Compound  Space group  Functional  Density of electronic states g(E) within roughly 0.4 eV on either side of the Fermi level [states/eV per atom]
ZrZnInAl  Pmmm, orthorhombic  HSE06  0.226